Q: What does vdW-DF-cx give for La2AuAg3 [Pmm2]?
A: The density of states within about 0.4 eV of the Fermi level is 0.754 states/eV per atom.

Q: What does HSE06 give for FeCo3Al2 [P4/mmm]?
A: The density of states within about 0.4 eV of the Fermi level is 0.179 states/eV per atom, the spin polarisation near the Fermi level is 18.92 % and the largest spin moment on one atom is 3.290 μB.

Task: estimate the HSE06 result for PbSi5C4Ge2 [P3m1].
Answer: density of states within about 0.4 eV of the Fermi level 0.101 states/eV per atom

Q: What does HSE06 give for ZrSc7As4 [I-42m]?
A: The density of states within about 0.4 eV of the Fermi level is 0.528 states/eV per atom.

Task: estimate the LDA result for Ca3YLu2Co6 [Cmmm].
Answer: density of states within about 0.4 eV of the Fermi level 1.548 states/eV per atom

Q: What does AM05 give for NbMoCr2C2 [P4mm]?
A: The density of states within about 0.4 eV of the Fermi level is 0.665 states/eV per atom.

Task: estimate the MS2 result for Ta10VMo [I4/mmm].
Answer: density of states within about 0.4 eV of the Fermi level 1.280 states/eV per atom

Task: estimate the vdW-DF-cx result for V3C2N [C2/m].
Answer: density of states within about 0.4 eV of the Fermi level 0.637 states/eV per atom